{"formula": "amorphous oxide with a metal composition of In:Ga:Zn = 3:1:2", "case": "O atom (bonded to 1 In and 2 Ga; 2.91 Å from the defect) at an O vacancy (charge +2; the missing O was bonded to 1 In, 1 Ga and 2 Zn; nearest metals Zn at 2.3 Å, In at 2.7 Å, Zn at 2.7 Å, Ga at 2.9 Å and Ga at 3.3 Å)", "xc": "DFT (r2SCAN)", "remark": "not checked against measurements; a learned potential made the glass; without the cell's charged background, about 0.2 eV higher per unit of positive charge; with the core hole its sign may differ", "initial-state O 1s binding energy relative to the average for oxygen in the defect-free film [eV]": 0.26, "initial-state ΔBE(O 1s) vs. the same atom without the defect [eV]": 0.16}
{"formula": "the gas-phase dissociative electron attachment e⁻ + SrMe2 → SrMe + CH3⁻", "xc": "CCSD(T)//ωB97X-D3(BJ)", "remark": "not checked against measurements", "reaction threshold energy from thermochemistry at 0 K [eV]": 1.91}
{"formula": "zero-bias junction of w-GaN(0001) with Si-terminated CoSi2(111) on both sides", "case": "8 cation layers thick, fluorite-structure CoSi2 strained to match the film, single domain with abrupt interfaces", "xc": "PBEsol with a finer k-mesh on r2SCAN+rVV10 geometries", "remark": "the same calculation in HSE06 missed its lab check; an electrode reconstructed; a band edge is near the Fermi level in r2SCAN+rVV10, so carriers may spill into the film; in GaN, electron barriers came out too high and hole barriers too low", "electron injection barrier at the electrode from which the polarization points away [eV]": -0.04, "conduction-band offset from the electrode Fermi level (P toward the interface) [eV]": 0.80, "hole Schottky barrier height with polarization pointing away from the interface [eV]": 1.93, "hole barrier height for polarization directed toward the interface [eV]": 1.08}
{"formula": "monoclinic HfO2", "sg": "P21/c", "case": "As on O's site, charge 0, spin 1/2, on the O site with 3 Hf at a mean 2.08 Å, about C1 symmetry, nucleus: O with 3 Hf at 2.07 to 2.21 Å, 2.59 Å from the atom with the most spin", "xc": "r2SCAN on HSE06 geometries", "remark": "this charge is never the stable one; the sign means little, as η is near 1", "quadrupolar coupling constant χ of oxygen-17 [MHz]": -1.27}